Simulation summary

According to LDA (VWN), BiCsKRb (space group F$\bar{4}$3m) (remark: doubtful: the gap is so narrow that the bands may be inverted) has a hole eff. mass (directional harmonic avg.) of 0.652 mₑ. According to PET-OMat-S (machine-learned potential), Ba3Mn2S6 (space group I4/mmm) has a K$_0$ of 48 GPa. According to DFT-HSE06, AgAlS2 (space group P-4m2) (at 0.5 GPa) has a calculated E$_g$ of 2.7 eV. In the lab, AgAlS2 (chalcopyrite, I-42d) at ambient pressure shows a band gap of 3.13 eV. At the rVV10 level, Sr3Bi2Se6 (space group R-3m) (-1.5% uniaxial strain along [1-100], other dimensions held) shows an energy relative to the unstrained structure of 1.751 meV atom⁻¹ and a stress along the uniaxial loading direction (positive for tension) of -1.239 GPa. According to DFT-PBEsol, AgAl$_4$LaMg (space group P4/mmm) has a formation energy per atom of -0.2 eV/atom. At the DFT-r2SCAN level, NRu$_2$ (space group R$\bar{3}$m) (under 8 GPa pressure) shows a V/N of 11 A^3/atom. At the DFT-PBEsol level, Hf2VPt (space group P4/mmm) shows a formation energy per atom of -0.5 eV/atom. According to DFT-PBEsol, ordered Hf$_2$In$_{0.5}$Ga$_{0.5}$ (space group C2/m) (remark: without LO-TO splitting) has a highest phonon wavenumber at q = 0 (without LO–TO splitting) of 192 cm^-1. According to PET-OMAD-S (machine-learned potential), MgRu$_4$Zr (space group F$\bar{4}$3m) (ε$_{biax}$ = +3% in the (001) plane, all other strains zero) has a lowest zone-center optical phonon frequency (negative if imaginary) of -29.99 cm^-1. According to DFT-HSE06, In2O3 (space group P63/mmc) has a calculated E$_g$ of 2.2 eV. Measurements on In2O3 (cubic, Ia-3) find a band gap of 2.8 eV (direct). According to MACE-MPA-0 (machine-learned potential), ordered Mg$_{0.25}$Cd$_{0.5}$Zn$_{0.25}$Se (space group R3m) has a lowest zone-center optical phonon frequency (negative if imaginary) of 28.03 cm^-1. At the PET-OMat-S (machine-learned potential) level, In$_2$N$_7$Sc$_3$Y$_2$ (space group R3m) (ε$_{biax}$ = -4.5% in the (0001) plane, all other strains zero) shows a lowest zone-center optical phonon frequency (negative if imaginary) of 68.51 cm^-1. According to DFT-r2SCAN, ordered LuTa$_{0.5}$Nb$_{0.5}$Se$_4$ (space group C2) (remark: without LO-TO splitting) has a highest phonon wavenumber at q = 0 (without LO–TO splitting) of 279 cm^-1. At the DFT-r2SCAN level, Pb$_5$Si$_3$ (space group Cm) (remark: without LO-TO splitting) shows a highest phonon wavenumber at q = 0 (without LO–TO splitting) of 292 cm^-1. According to PBE0, ordered K$_{0.5}$Na$_{0.5}$AgC$_2$N$_2$ (space group P2/m) (under 6 GPa pressure) has a calculated E$_g$ of 4.4 eV. According to MACE-MPA-0+D3(BJ) (machine-learned potential), Ga$_6$SSe$_5$ (space group P3m1) (under 6 GPa pressure) has a V/N of 21 A^3/atom.